{"compound": "ZrO₂ (polar orthorhombic, No. 29) doped with In and Ta on 3.12% and 3.12% of the cation sites respectively", "system": "stress-free, one quasi-random Zr30InTaO64 cell, uniform polarization reversal with the polar and spacer layers swapping roles", "method": "r2SCAN+rVV10", "remark": "the band's highest image may be no saddle; another path to the same state is lower", "transition-state volume per cation [Å^3]": 36.84, "calculated energy band gap (at the transition state) [eV]": 4.8}
{"compound": "bare TiN(100)", "system": "reaction [C4H9O3P]H* + MoCl5 → [C4H9O3P]MoCl4* + HCl at a full inhibitor layer of butylphosphonic acid (bound by BuPO3H2 → PC4H10O3* + ½ H2; 5.6 per nm²), 1.78 nm² cell", "method": "rev-vdW-DF2//r2SCAN+rVV10", "remark": "not checked against measurements; from a constrained structure, not a true saddle; the adsorbed precursor is ionized, so this holds only at about one per cell", "activation barrier relative to the adsorbed state [eV]": 6.38}
{"compound": "gas-phase reaction [MgBr2]2 → 2 MgBr2", "method": "a collision-limit estimate on CCSD(T)//PBE0-D3(BJ)", "remark": "not checked against measurements", "maximum possible log10 k∞ at 200 °C, k∞ in s⁻¹": -0.8, "maximum possible log10 k∞ at 300 °C, k∞ in s⁻¹": 2.3, "maximum possible log10 k∞ at 400 °C, k∞ in s⁻¹": 4.5}
{"compound": "InGaZnO₄ quenched into the amorphous state at 3 K ps⁻¹", "system": "Zn atom (bonded to 4 O; 3.09 Å from the defect) at interstitial H (charge -1; as H on metal; nearest metals Ga at 1.6 Å, Zn at 2.0 Å, Zn at 2.4 Å, Ga at 3.1 Å and Zn at 3.1 Å)", "method": "r2SCAN", "remark": "not checked against measurements; a learned potential made the glass; usually not the lowest form at this charge; without the cell's charged background, about 0.2 eV higher per unit of positive charge; with the core hole its sign may differ", "initial-state zinc 1s core-electron binding energy minus its mean value in the film without defects [eV]": 0.10, "change in the atom's initial-state Zn 1s binding energy on introducing the defect [eV]": -0.06}